First-principles data

crystal  symmetry  case  method  remark  highest Γ-point phonon frequency [1/cm]
Zn4S3Te  R3m  -3% uniaxial strain along [0001]  r2SCAN  without LO-TO splitting  347